Calculated properties

AlZr5 [Cm, no. 8] by DFT-r2SCAN → mean Bader basin volume V_Bader of Zr 21.8 Å^3, mean Bader basin volume V_Bader of Al 23.9 Å^3
CuBaF4 [Cmc21, no. 36] by DFT-r2SCAN → mean Bader basin volume V_Bader of Ba 23.0 Å^3, mean Bader basin volume V_Bader of Cu 8.8 Å^3, mean Bader basin volume V_Bader of F 13.6 Å^3